Q: What does r²SCAN+rVV10//rev-vdW-DF2 give for Rh(CH2CHCH2)3 on NH-precovered Rh(111) (5.7 NH/nm²) (supercell area of 1.57 nm²) (remark: the same calculation in rev-vdW-DF2 missed its lab check on clean surfaces; it may split as it lands; the slab's lower magnetic state isn't used; it binds differently on the clean surface)?
A: The ΔE_ads relative to the clean surface (positive = weaker adsorption) is 0.73 eV.

Task: estimate the r²SCAN+rVV10//rev-vdW-DF2 result for Ni(CO)4* on Al/Ni-terminated NiAl(110) precovered with 6.4 CO/nm² (supercell area of 0.94 nm²) (remark: the same calculation in rev-vdW-DF2 missed its lab check on clean surfaces; it binds differently on the clean surface).
Answer: ΔE_ads relative to the clean surface (positive = weaker adsorption) 0.37 eV

Q: What does RPBE//rev-vdW-DF2 give for hydrogen adatom on hydrogen-precovered ruthenium (0001) (7.5 × 10¹⁴ preadsorbed atoms/cm²) (supercell area of 1.59 nm²) (remark: the same calculation in rev-vdW-DF2 missed its lab check on clean surfaces; the clean surface's cell may differ in width)?
A: The ΔE_ads relative to the clean surface (positive = weaker adsorption) is 0.07 eV.

Task: estimate the RPBE//rev-vdW-DF2 result for adsorbed Ni(CO)3 on NiSi(111) (mixed Ni/Si termination, 5.2 Si/nm² preadsorbed) (supercell area of 1.16 nm²) (remark: the same calculation in rev-vdW-DF2 missed its lab check on clean surfaces; an adsorbed state may be short-lived).
Answer: ΔE_ads relative to the clean surface (positive = weaker adsorption) 0.16 eV

Task: estimate the rev-vdW-DF2 result for H atom adsorbed on Ir(111) at a CO precoverage of 5.6 nm⁻² (supercell area of 1.61 nm²) (remark: this method missed its lab check on clean surfaces; the clean surface's cell may differ in width).
Answer: ΔE_ads relative to the clean surface (positive = weaker adsorption) 0.06 eV

Task: estimate the r²SCAN+rVV10//rev-vdW-DF2 result for HCl adsorbed on Mo(110) precovered with 8.9 Cl per nm² (1.12 nm² cell) (remark: the same calculation in rev-vdW-DF2 missed its lab check on clean surfaces; an adsorbed state may be short-lived; it binds differently on the clean surface).
Answer: ΔE_ads relative to the clean surface (positive = weaker adsorption) 0.22 eV

Task: estimate the RPBE//rev-vdW-DF2 result for Co(Me-amd)2 adsorbed on Co/Si-terminated CoSi(100) precovered with 6.4 Cl per nm² (1.56 nm² cell, Me-amd: N,N'-dimethylacetamidinate) (remark: the same calculation in rev-vdW-DF2 missed its lab check on clean surfaces; it binds differently on the clean surface).
Answer: ΔE_ads relative to the clean surface (positive = weaker adsorption) 4.12 eV

Q: What does rev-vdW-DF2 give for Si2Cl6 adsorbed on the CH3O-precovered Si-terminated NbSi2(10-12) surface (3.9 CH3O/nm²) (supercell area of 1.53 nm²) (remark: this method missed its lab check on clean surfaces; the surface itself rearranges; the layer rearranges into a higher form than its reference, and a lower one may exist; an adsorbed state may be short-lived; it binds differently on the clean surface)?
A: The ΔE_ads relative to the clean surface (positive = weaker adsorption) is -0.25 eV.